Formula; Case; Functional; Bond length r(C–Sn) in the defect centre [Å]
c-indium oxide; C_O–Sn_In center, C1-symmetric defect with net charge 0; HSE06 at r2SCAN's lattice; 2.113